Calculated properties

- ScAg$_{3}$Zn$_{2}$ (10-10) in P6$_{3}$/mmc, d$_{slab}$ = 7.7 Å: SevenNet-0 (machine-learned potential) surface energy γ 1.04 J/m²